Calculated properties

clean (0001) surface of the α polymorph of Al$_2$O$_3$, reaction AlMe2* → AlMe* + Me* (further dissociation; following AlMe3 → AlMe2* + Me*; the grafted Al is bonded to three O of the surface), in-plane supercell area 1.37 nm² by rev-vdW-DF2//r2SCAN+rVV10 (remark: not checked against measurements) -> forward activation energy -0.02 eV, overall kinetic barrier (largest cumulative energy climb between any state and a later one) 0.00 eV
α-cristobalite SiO$_2$(101) surface with 4.9 single silanol groups/nm², reaction O-Si(SiCl3)Cl2* + glycol → O-Si(SiCl3)Cl(OCH2CH2OH)* + HCl (co-reactant's ligand exchange; following O-H* + Si2Cl6 → O-Si(SiCl3)Cl2* + HCl; the grafted Si is bonded to one O of the surface; SiCl3 = trichlorosilyl), A$_{cell}$ = 1.63 nm² by rev-vdW-DF2//r2SCAN+rVV10 (remark: r2SCAN+rVV10 missed its lab check on barriers; a higher saddle may lie on the way) -> forward barrier from the adsorbed state 0.61 eV, transition-state energy relative to the separated reactants -0.41 eV, ΔE‡_rev (adsorbed products → TS) 0.43 eV, overall ΔE‡ including the desorption step (greatest rise from any state to any that follows it) 0.66 eV
LiF(100), ligand transfer F* + SiF2Cl2 → Cl* + SiF3Cl, which hands Cl to a top Li atom (originally bonded to 5 F), 1.18 nm² cell by rev-vdW-DF2//r2SCAN+rVV10 (remark: r2SCAN+rVV10 missed its lab check on barriers; a lower path may exist) -> activation energy E$_a$, referenced to the adsorbed state 0.88 eV, transition-state energy relative to the separated reactants 0.60 eV, barrier for the reverse step, starting from the adsorbed products 0.93 eV, E$_a$,overall (largest rise from any state to a later one, incl. desorption) 0.88 eV
4H-polytype SiC, (0001) surface with bilayer steps, remaining dangling bonds terminated by H, reaction H(g) + SiH2Cl* → SiH2* + HCl(g) (abstraction by a radical) at a surface C atom at a step's edge, next to an H-covered C atom, in-plane cell area 2.62 nm² by HSE06-D3(BJ)//r2SCAN+rVV10 (remark: r2SCAN+rVV10 missed its lab check on barriers) -> E$_a$ (relative to the adsorbed state) 0.67 eV, transition-state energy relative to the separated reactants 0.52 eV, ΔE‡_rev (adsorbed products) 0.53 eV, E$_a$,overall incl. desorption (largest energy increase from any state to a later one) 0.67 eV
Si(110) surface with all other surface sites capped by H, reaction SnH4(g) → SnH3* + H* (dissociative adsorption) at two top atoms that face each other across a trough (bare Si and bare Si), in-plane supercell area 1.25 nm² by r2SCAN+rVV10 (remark: this method missed its lab check on barriers; no saddle was found) -> activation barrier relative to the start of the reaction pathway 0.00 eV
dimerized Ge(100)-(2×1) with one OH at the same end of every dimer in the row and one H at the opposite end, etch step (*Ge)2(*GeH)Ge(OH) + H2O(g) → (*Ge)(*GeH)Ge(OH)2 + *GeH (H2O breaking the Ge-Ge back bond), Ge with initial-state bonds to O at 1.80 Å and to Ge at 2.44, 2.45 and 2.52 Å, 2.45 Å bond cleaving, in a 1.28 nm² cell by HSE06-D3(BJ)//r2SCAN+rVV10 (remark: r2SCAN+rVV10 missed its lab check on barriers) -> forward barrier from the adsorbed state 1.82 eV, transition-state energy relative to the separated reactants 1.16 eV, reverse barrier height 0.80 eV
otherwise uncovered (110) surface of GaSb, reaction AsH2* → AsH* + H* (decomposition of an adsorbed fragment; the group's H moves to a surface Sb atom that is three or more bonds from its site, and its As atom bonds to a surface Ga atom that is two bonds from its site) at two bonded surface atoms (Ga-AsH2 and Sb-H), in-plane supercell area 1.58 nm² by HSE06-D3(BJ)//r2SCAN+rVV10 (remark: r2SCAN+rVV10 missed its lab check on barriers; the surface rearranged as it relaxed) -> forward activation energy 1.60 eV, activation energy of the reverse reaction 0.22 eV
H-terminated diamond(111), one H per top-layer C atom, etch step (*C)3CH + H2O(g) → (*C)2CH(OH) + *CH (H2O breaking the C-C back bond), A$_{cell}$ = 0.88 nm² by RPBE//r2SCAN+rVV10 (remark: r2SCAN+rVV10 missed its lab check on barriers) -> forward barrier from the adsorbed state 6.62 eV, transition-state energy relative to the separated reactants 6.65 eV, reverse barrier height 0.65 eV, E$_a$,overall (largest value of later-state energy minus earlier-state energy) 6.65 eV
bare (111) facet of bixbyite-structured Sc$_2$O$_3$, ligand transfer O* + SF4 → O-SF3* + F*, which hands F to a top Sc atom (originally bonded to 5 O), 1.67 nm² slab cell by ωB97M-V//r2SCAN+rVV10 (remark: not checked against measurements; a barrierless path may exist; the ligand ends on another atom) -> activation energy E$_a$, referenced to the adsorbed state 0.01 eV, transition-state energy relative to the separated reactants -0.87 eV, activation energy of the reverse reaction 0.99 eV
β-Si3N4(0001) with 6.0 Si-H and 6.0 NH per nm², etch step (*N)2(*NH)SiH + H2O(g) → (*N)2SiH(OH)···*NH2 (H2O adding across the Si-N back bond (to *NH)), 1.50 nm² cell by HSE06-D3(BJ)//r2SCAN+rVV10 with a CCSD(T) cluster correction (remark: r2SCAN+rVV10 missed its lab check on barriers) -> forward barrier from the adsorbed state 1.73 eV, transition-state energy relative to the separated reactants 1.36 eV, reverse barrier height 0.77 eV, E$_a$,overall (largest value of later-state energy minus earlier-state energy) 1.73 eV
Si0.5Ge0.5(100)-(2×1), with one Cl on each dimer atom, etch step (*Ge)GeCl3 + *Ge-Cl → *Ge + *Ge + GeCl4(g) (GeCl4 leaving, with a neighbour's Cl; once the site has reacted with 2 Cl2), at a site where one Ge atom starts bonded to Cl at 2.17, Cl at 2.17, Cl at 2.18, Ge at 2.57 Å, 1.22 nm² cell by HSE06-D3(BJ)//r2SCAN+rVV10 (remark: r2SCAN+rVV10 missed its lab check on barriers; a lower path may exist; includes the strain of a crowded layer; one random arrangement of the alloy) -> activation energy barrier, intermediate as reference 0.67 eV, barrier for the reverse step, starting from the adsorbed products 0.87 eV
fluorinated monoclinic ZrO2(-111), with 18.0 F per nm², ligand transfer F* + SiCl4 → Cl* + SiFCl3, which hands Cl to a top Zr atom (originally bonded to 5 F and 3 O; already with 2 Cl in place of as many F), 1.33 nm² cell by rev-vdW-DF2//r2SCAN+rVV10 (remark: r2SCAN+rVV10 missed its lab check on barriers; a higher saddle may lie on the way; a lower path may exist; the saddle may be that of another motion; the starting surface has a lower form; the surface is metastable, as it has a lower form) -> activation energy E$_a$, referenced to the adsorbed state 1.95 eV, transition-state energy relative to the separated reactants 1.57 eV, barrier for the reverse step, starting from the adsorbed products 1.46 eV, E$_a$,overall (largest rise from any state to a later one, incl. desorption) 1.95 eV